{"compound": "amorphous Ge43Si6Te27Se24", "method": "DFT-r2SCAN", "remark": "a learned potential made the glass", "ε(0)": 22.4}